Calculated properties

## amorphous SiO2 with a surface OH density of 4.1 nm⁻², band of the Hf-N stretch of N bonded to two C and Hf (mixed with the N-C stretch of CH3 bonded to N; the lower in wavenumber of 2 such; one mode per cell) at the reacting site before the step O-H* + (O)2Hf(NEtMe)2* → (O)3Hf(NEtMe)* + HNEtMe (earlier: Hf(NEtMe)4 binds at O-H and loses NEtMe as HNEtMe, then the grafted group loses NEtMe as HNEtMe to another O-H), 1.5 nm² cell
GGA-PBEsol results
remark: not checked against measurements; one small patch, and a learned potential made the glass; rough, from few k-points
per-cell infrared absorption intensity summed over x and y in the surface plane: 0.1 km/mol

## bare C54-TiSi2(001), surface Ti atom (bonded to 8 Si, and to Cl and Sn of the adsorbate; level with the adsorbate-free surface's top heavy atom; one of 2 alike) beside reacted SnCl4 (split into Cl2Sn (on Si and Ti) and 2 × Cl (on Ti)), coverage 0.64 per nm²
r2SCAN ΔSCF on r2SCAN+rVV10 geometries results
remark: its lab check passed, but had no case like this; the thin slab distorts; the surface is metastable, as it has a lower form; its calibration, in a metal, may not carry over; other products may be lower
binding energy of the Ti 2p3/2 photoemission line (zero at the Fermi level, calibrated using one measured line): 454.16 eV

## Ta(110) (clean surface), ordered monolayer of the carboxylic acid C7HF5O2 (R-COOH → RCOO* + ½ H2, R = pentafluorophenyl), 4.35 molecules per nm², 2 per cell
optB88-vdW on rev-vdW-DF2 geometries results
remark: this kind of calculation missed its lab check; such changes were mostly too negative; noisy by about 0.05 eV; a carboxylate has bent over, and binds through its carbon too
work function difference (coated minus uncoated): 0.52 eV

## post-reactive complex for Co(CH2CHCH2)(CO)3 + Si2Cl6 → Co(SiCl3)(CO)3 + SiCl3CH2CHCH2 (silylation, gas phase), singlet
ωB97X-D3(BJ) results
S_rel (298 K, 1 bar, separated reactants as zero): -186.9 J/(mol K)
net charge of the first reactant fragment from Hirshfeld population analysis: 0.06 e

## rupture of the silicon–oxygen bond of the low-k organosilicate model compound Si(CH3)2(OH)-OSi(OH)3 by the F⁻ anion in an aqueous medium, 3 further explicit waters, etchant at 1 mol/L, associative path
ωB97M-V/C-PCM//B3LYP-D4 results
remark: this method missed its lab check; no saddle was found, so a constrained structure stands in for it; in ωB97M-V/SMD it lies below a neighboring minimum, so is no barrier from that side
G(TS1) − G(separated reactants) for Si–F formation at 25 °C: 44.8 kJ mol⁻¹

## RuCp2/Ru(10-10) (clean surface), coverage 1.09 per nm², intact
vdW-DF2 results
remark: the same calculation in r2SCAN+rVV10 missed its lab check; at best metastable, as a reacted form is lower in r2SCAN+rVV10
adsorption energy (negative if bound): -0.68 eV

## In interstitial in a-Zn2SiO4, charge +1, mean over cells' lowest sites
r²SCAN results
remark: a learned potential made the glass
Bader charge on the In atom: 1.15 e
total spin moment M_tot: 0.0 μB

## the gas-phase protolysis MoCl4F + HF → MoCl3F2 + HCl
ωB97X-D3(BJ) results
ΔS‡(298 K, 1 bar) relative to separated reactants on the doublet surface: -142.0 J/(mol K)
ZPVE term in the enthalpy barrier for the doublet channel with respect to infinitely separated reactants: -3.3 kJ mol⁻¹

## the reaction Co(PF3)4* → Co(PF3)3* + PF3* on Co(0001)
harmonic transition-state theory on r2SCAN+rVV10//rev-vdW-DF2 results
remark: the same calculation in rev-vdW-DF2 missed its lab check on barriers; a bond is so stretched that an adsorbate may be little more than its pieces; a ligand is bound by another atom than usual; its magnetic state may differ from rev-vdW-DF2's
300 °C reverse rate constant per site at unit coverages, log10(k/s⁻¹): -11.2

## H-passivated Ge(111) surface with one H per top-layer Ge, ordered monolayer of the alkene C8H8 (Ge-H* + R-CH=CH2 → Ge-CH2CH2R*, R = phenyl), 4.81 molecules per nm², 2 per cell
BEEF-vdW on rev-vdW-DF2 geometries results
remark: this kind of calculation missed its lab check; such changes were mostly too negative
coating-induced vacuum level shift without band bending: -0.68 eV

## bimolecular gas-phase abstraction step SiCl3 + MoO2F2 → SiCl3F + MoO2F
transition-state theory with Eckart tunneling on CCSD(T)//ωB97X-D3(BJ) results
remark: not checked against measurements; overstated, as the saddle lies below the reactants; its basis overbinds saddles with such heavy atoms, so the barrier is probably too low
log₁₀ of the rate coefficient in cm³ molecule⁻¹ s⁻¹ at 100 °C in the high-pressure limit: -16.1
log₁₀ of the rate coefficient in cm³ molecule⁻¹ s⁻¹ at 200 °C in the high-pressure limit: -16.0
log₁₀ of the rate coefficient in cm³ molecule⁻¹ s⁻¹ at 300 °C in the high-pressure limit: -15.8
log₁₀ of the rate coefficient in cm³ molecule⁻¹ s⁻¹ at 400 °C in the high-pressure limit: -15.7

## single Ti adatom on the Rh(110) surface
transition-state theory on PBEsol results
remark: the same calculation in r2SCAN+rVV10 missed its lab check on barriers; the adatom is metastable, as it's lower once it enters or rearranges the surface; the prefactor is assumed, and may be tenfold off
adatom-surface atom exchange rate per path at 25 °C: 2.4e+06 s⁻¹
adatom-surface atom exchange rate per path at 100 °C: 3.5e+07 s⁻¹
adatom-surface atom exchange rate per path at 250 °C: 7.5e+08 s⁻¹
adatom-surface atom exchange rate per path at 400 °C: 4.1e+09 s⁻¹

## t-phase HfO2 (space group P42/nmc) with 9.38 cation% Y and 9.38 cation% V, stress-free, one quasi-random Hf26Y3V3O64 cell
HSE06 results
remark: not checked against measurements; the tetragonal cell is distorted, and is tetragonal only on average; the cell is held, and may deform if free
mean optical dielectric constant: 4.49

## corundum (aluminum(III) oxide), complex of a C-for-O substitution and a Si-for-Al substitution (CO–SiAl), charge +1, spin 1, about C1 symmetry, nucleus: O with 4 Al at 1.85 to 2.03 Å, 2.58 Å from the atom with the most spin
r2SCAN on HSE06 geometries results
¹⁷O C_Q: 2.49 MHz
net unpaired spin inside the atomic Voronoi polyhedron: 0.072 electrons

## reaction 5 Ti(C6H6)2(g) + 2 Si2Cl6(g) + 6 H2(g) -> Ti5Si4(s) + 10 C6H6(g) + 12 HCl(g), per formula unit of Ti5Si4
ωB97M(2) with measured sublimation enthalpies and rev-vdW-DF2's formation energy of the solid results
remark: the same calculation in ωB97M-V missed its lab check
ΔH(298 K) of reaction: 1.08 eV

## diffusion of Bi along the Rh(111)–α-quartz SiO2(0001) coincidence boundary, SiO2 being O-terminated, matched at 13:4 surface cells, rotated by 13.9°, SiO2 strained by -1.5% and -1.5%
r²SCAN results
remark: this method missed its lab check; an idealized interface; metastable, as the host can rebuild around the defect; the defect probably lies lower away from the interface; may depend on the cell's width
energy barrier for Bi interstitial or interstitialcy migration along [-101]: 2.49 eV
energy barrier for Bi interstitial or interstitialcy migration along [1-21]: 2.49 eV